Computed values

hafnon (HfSiO₄), interstitial magnesium atom
functional: G0W0 from r2SCAN + r2SCAN relaxation energies
remark: a lower state may be missing; the carriers may be the host's own; the host's gap may be too narrow; the carriers probably lie mostly on the host's atoms; not converged with the cell's size; not checked against measurements
transition level above valence band (+2/0): 5.81 eV

cubic In₂O₃, interstitial fluorine atom
functional: DD-RSH-CAM
remark: a lower state may be missing; the carriers may be the host's own; a charge may not be stable; the host's gap may be too wide; this method missed its lab check
transition level above valence band (+1/0): 1.09 eV
transition level below conduction band (+1/0): 2.59 eV

diamond-cubic Ge in Fd-3m, no. 227, indium on a lattice site
functional: r2SCAN with HSE06 band edges
remark: an unsure finite-size correction; spin-orbit coupling matters here, and is left out; may be too deep; only probably shallow; this method missed its lab check
transition level above valence band (0/-1): 0.06 eV
transition level below conduction band (0/-1): 0.70 eV
experimental value: Ge (Fd-3m): defect level above the valence band = 11.61 meV (single crystal, for In, acceptor); Ge (diamond, Fd-3m): defect level above the valence band = 0.011 eV (for In, acceptor)

AlSb in F-43m, Ru on Al's site
functional: DD-RSH-CAM
remark: spin-orbit coupling matters here, and is left out; less sure for a partly filled d or f shell
transition level above valence band (+1/0): 0.46 eV
transition level below conduction band (+1/0): 1.33 eV

c-Si, interstitial niobium atom, N↑ − N↓ equivalent to 3 μB at q = +2 and 2 μB at q = +1
functional: DD-r2SCAN
transition level above valence band (+2/+1): 0.21 eV
transition level below conduction band (+2/+1): 0.94 eV
experimental value: Si (Fd-3m): defect level above the valence band = 0.18 eV (single crystal, for Nb, double donor, interstitial, DLTS)

alpha-Al2O3 in R-3c, interstitial Rh, net spin 1 μB at charge +2 and 2 μB at charge +1
functional: HISS
remark: this method missed its lab check
transition level above valence band (+2/+1): 4.56 eV
transition level below conduction band (+2/+1): 4.89 eV

gallium aluminum nitride GaAl₇N₈ in Cm, no. 8, substitutional chromium impurity at the aluminum site, ordered compound, not a random alloy, Wyckoff site 4b, 4 × N at d_avg = 1.89 Å
functional: DD-RSH-CAM
remark: less sure for a partly filled d or f shell; this method missed its lab check
transition level above valence band (+1/0): 2.39 eV
transition level below conduction band (+1/0): 3.60 eV
transition level above valence band (0/-1): 4.01 eV
transition level below conduction band (0/-1): 1.97 eV

indium aluminum arsenide In₃AlAs₄ in P-43m, no. 215, interstitial titanium atom, ordered alloy
functional: DD-RSH-CAM
remark: a lower state may be missing; spin-orbit coupling matters here, and is left out; less sure for a partly filled d or f shell; this method missed its lab check
transition level above valence band (+3/+2): 0.35 eV
transition level below conduction band (+3/+2): 0.80 eV
transition level above valence band (+2/+1): 0.96 eV
transition level below conduction band (+2/+1): 0.19 eV

wurtzite InN in P6₃mc, no. 186, substitutional magnesium impurity at the indium site
functional: r2SCAN with HSE06 band edges + a hydrogenic model with r2SCAN's band mass
remark: an unsure finite-size correction; this method missed its lab check
transition level above valence band (0/-1): 0.05 eV
transition level below conduction band (0/-1): 0.63 eV
experimental value: InN (P63mc): defect level above the valence band = 60 meV (for Mg, acceptor, approximate, photoluminescence), defect level above the valence band = 0.1 eV (for Mg, acceptor, Mg on In site, approximate value)

zinc indium gallium oxide ZnInGaO₄ in R3m, no. 160, substitutional silver impurity at the indium site
functional: r2SCAN with HSE06 band edges
remark: less sure for a partly filled d or f shell; a charge may not be stable; the host's gap may be too narrow
transition level above valence band (-1/-2): 2.93 eV
transition level below conduction band (-1/-2): 0.10 eV

an adatom of Br on free-standing monolayer 2H-WS2
functional: HSE06 hybrid DFT
remark: a charge is only barely stable; such values missed their lab check
transition level above valence band (+1/0): 0.06 eV
transition level below conduction band (+1/0): 2.30 eV
transition level relative to the vacuum level (+1/0): -6.05 eV

2H-MoS₂, interstitial carbon atom
functional: HSE06 hybrid DFT
remark: a lower state may be missing; this method missed its lab check
transition level above valence band (0/-1): 0.75 eV
transition level below conduction band (0/-1): 0.70 eV

rutile TiO2 in P42/mnm, Sb on Ti's site
functional: HSE06 hybrid DFT
remark: the host's gap is unsure; this method missed its lab check
transition level above valence band (+1/0): 3.16 eV
transition level below conduction band (+1/0): 0.25 eV

an adatom of Al on free-standing monolayer 1T-PtSe2
functional: dielectric-dependent range-separated hybrid r2SCAN
remark: depends on the cell's size; the same atoms are lower as another defect; such values missed their lab check
transition level above valence band (+1/0): 0.82 eV
transition level below conduction band (+1/0): 1.66 eV
transition level relative to the vacuum level (+1/0): -5.63 eV
transition level above valence band (0/-1): 1.96 eV
transition level below conduction band (0/-1): 0.51 eV
transition level relative to the vacuum level (0/-1): -4.48 eV

β-Si3N4 in P63/m, B on Si's site
functional: DD-RSH-CAM
remark: the carriers may be the host's own; a charge may not be stable; this method missed its lab check
transition level above valence band (+1/0): 0.46 eV
transition level below conduction band (+1/0): 6.42 eV

4H-SiC, substitutional beryllium impurity at the silicon site, Si_h site, net magnetic moment 2 μB when the charge is 0 and 1 μB when it is -1
functional: r2SCAN meta-GGA
remark: the spin is unsure; this method missed its lab check
transition level above valence band (0/-1): 0.16 eV
transition level below conduction band (0/-1): 2.45 eV
experimental value: SiC (6H, P63mc): defect level above the valence band = 0.42 eV (for Be, acceptor, shallow Be centres at Si site); SiC (phase not stated): defect level above the valence band = 0.42 eV (for Be, acceptor, first of two levels, simplified model analysis, Hall measurements)